Calculations on CuAg2Co (P3m1, no. 156) with WC (remark: doubtful: it includes the strain energy of another functional's geometry) yield an E_f of 0.23 eV atom⁻¹. With MS2, we obtain for SnZn4Sc3Si (P-6, no. 174) (remark: doubtful: it includes the strain energy of another functional's geometry) an E_f of -0.51 eV atom⁻¹. Calculations on PdAuIn (R-3m) with LDA (remark: doubtful: it includes the strain energy of another functional's geometry) yield an E_f of -0.24 eV atom⁻¹. With MACE-MPA-0 (machine-learned potential), we obtain for IrRh2In4 (R-3m) an E_f of -0.31 eV atom⁻¹. Calculations on a two-dimensional (2D) nanosheet of Zr2HfS6 (P-31m, no. 162) (1 monolayer) with PET-MAD-S 1.6+D3(BJ) (machine-learned potential) yield an E_f of -1.81 eV atom⁻¹. Calculations on FeSr2BaO5 (Immm, no. 71) with r2SCAN yield an E_f of -2.55 eV atom⁻¹. Calculations on CuPdHf (I4mm, no. 107) with HSE06 (remark: doubtful: it includes the strain energy of another functional's geometry) yield an E_f of -0.62 eV atom⁻¹. Calculations on Nb3AsP2 (Fdd2, no. 43) with PET-OMat-S (machine-learned potential) yield an E_f of -0.87 eV atom⁻¹. Calculations on Cd4MgSe5 (I-4, no. 82) with PBEsol yield an E_f of -0.70 eV atom⁻¹. Calculations on Zn2AuAg3Mg2Sr2 (C2, no. 5) with PET-MAD-S 1.6 (machine-learned potential) yield an E_f of -0.31 eV atom⁻¹. Calculations on ZnInLaTeSe2 (Pm, no. 6) with r2SCAN yield an E_f of -1.16 eV atom⁻¹. Calculations on Pt2Mo2TiTa3 (I4mm, no. 107) with HSE06 yield an E_f of -0.53 eV atom⁻¹.